[r²SCAN+rVV10] MFM capacitor at 0 V (ferroelectric: tetragonal P4mm BaTiO3 (001), both electrodes: Al (001)), 16 cation planes thick, ending in TiO2 below and BaO above, fcc Al strained to fit the film, started as one domain, polarized toward the top interface, polarity named as it started, planes counted from the interface that the polarization points away from (remark: not checked against measurements; the film split into two opposed domains, so its polarization and field are only means; an electrode reconstructed): out-of-plane polar displacement of cations relative to anions in cation layer 7 = 0.06 Å, out-of-plane polar displacement of cations relative to anions in cation layer 8 = 0.02 Å, out-of-plane polar displacement of cations relative to anions in cation layer 9 = -0.02 Å, out-of-plane polar displacement of cations relative to anions in cation layer 10 = -0.05 Å, out-of-plane polar displacement of cations relative to anions in cation layer 11 = -0.10 Å, out-of-plane polar displacement of cations relative to anions in cation layer 12 = -0.11 Å
[r²SCAN+rVV10] Pt(111)/wz-Al0.67Sc0.33N(0001)/Pt(111) heterostructure under short-circuit conditions, 8 cation planes thick, ordered alloy with zigzag chains of the rarer cation, fcc Pt strained to fit the film, single domain, with In in place of all the outermost cations at its top interface, polarized toward the top interface, planes counted from the interface that the polarization points away from (remark: not checked against measurements): out-of-plane polar displacement of cations relative to anions in cation layer 7 = 0.54 Å, out-of-plane polar displacement of cations relative to anions in cation layer 8 = 0.91 Å
[r²SCAN+rVV10] MFM capacitor at 0 V (ferroelectric: tetragonal P4mm PbTiO3 (001), both electrodes: Cr (001)), 16 cation planes thick, ending in TiO2 below and PbO above, bcc Cr strained to fit the film, abrupt single-domain model, polarized toward the top interface, planes counted from the interface that the polarization points away from (remark: not checked against measurements): out-of-plane polar displacement of cations relative to anions in cation layer 7 = 0.32 Å, out-of-plane polar displacement of cations relative to anions in cation layer 8 = 0.43 Å, out-of-plane polar displacement of cations relative to anions in cation layer 9 = 0.32 Å, out-of-plane polar displacement of cations relative to anions in cation layer 10 = 0.43 Å, out-of-plane polar displacement of cations relative to anions in cation layer 11 = 0.32 Å, out-of-plane polar displacement of cations relative to anions in cation layer 12 = 0.43 Å
[r²SCAN+rVV10] Al(111)/wz-AlN(0001)/Al(111) heterostructure under short-circuit conditions, 8 cation planes thick, fcc Al strained to fit the film, abrupt single-domain model, polarized from bottom to top, with one N vacancy in the outermost layer at the top interface, one per 58 Å², neutral cell, planes counted from the interface that the polarization points away from (remark: not checked against measurements; an electrode reconstructed): out-of-plane polar displacement of cations relative to anions in cation layer 7 = 0.59 Å, out-of-plane polar displacement of cations relative to anions in cation layer 8 = 0.66 Å
[r²SCAN+rVV10] short-circuited TaN(111)/Al0.67Sc0.33N(0001)/TaN(111) capacitor with a wurtzite film and Ta-terminated electrodes, 8 cation planes thick, ordered alloy with zigzag chains of the rarer cation, rock-salt TaN strained to fit the film, abrupt single-domain model, polarized from bottom to top, with one N vacancy in the outermost layer at the top interface, one per 55 Å², neutral cell, planes counted from the interface that the polarization points away from (remark: not checked against measurements; the electrode is strained by up to 5.4%; an electrode reconstructed): out-of-plane polar displacement of cations relative to anions in cation layer 7 = 0.49 Å, out-of-plane polar displacement of cations relative to anions in cation layer 8 = 0.44 Å
[r²SCAN+rVV10] MFM capacitor at 0 V (ferroelectric: tetragonal P4mm BaTiO3 (001), both electrodes: Pt (001)), N = 17 cation planes, BaO terminating layer, fcc Pt strained to fit the film, abrupt monodomain model, 100% Ca on the outermost cation sites of the top interface, P pointing away from the top interface, layer index starting at the interface P points away from (remark: not checked against measurements): out-of-plane polar displacement of cations relative to anions in cation layer 7 = 0.14 Å, out-of-plane polar displacement of cations relative to anions in cation layer 8 = 0.15 Å, out-of-plane polar displacement of cations relative to anions in cation layer 9 = 0.14 Å, out-of-plane polar displacement of cations relative to anions in cation layer 10 = 0.15 Å, out-of-plane polar displacement of cations relative to anions in cation layer 11 = 0.14 Å, out-of-plane polar displacement of cations relative to anions in cation layer 12 = 0.15 Å